Formula  System  Functional  Result
saddle point (TS) located for the gas-phase silylation Hf(N(CH₃)₂)4 + SiHCl₃ → Hf(N(CH₃)₂)3(SiCl₃) + HN(CH₃)₂  reaction path with 2S+1 = 1  ωB97X-D3(BJ)  H-N distance (forming bond) 1.35 Å; H-N Mayer bond order (forming bond) 0.27
transition state of the gas-phase addition Mo((CH3)3CN)2Cl2 + N2H4 → Mo((CH3)3CNH)((CH3)3CN)(NH2NH)Cl2  reaction path with 2S+1 = 1  ωB97X-V  H-N distance (breaking bond) 1.29 Å; H-N Mayer bond order (breaking bond) 0.44; Mo-N distance (forming bond) 2.18 Å; Mo-N Mayer bond order (forming bond) 1.00; H-N distance (forming bond) 1.31 Å; H-N Mayer bond order (forming bond) 0.43
transition state of the gas-phase protolysis Sb(N(CH3)2)3 + N2H4 → Sb(N(CH3)2)2(NH2NH) + HN(CH3)2  reaction path with 2S+1 = 1  ωB97X-D3(BJ)  H-N distance (forming bond) 1.20 Å; H-N Mayer bond order (forming bond) 0.57
the transition state of the gas-phase protolysis Ti(N(CH3)2)3Cp + N2H4 → Ti(N(CH3)2)2(NH2NH)Cp + HN(CH3)2  singlet path  ωB97X-D3(BJ)  H-N distance (forming bond) 1.33 Å; H-N Mayer bond order (forming bond) 0.40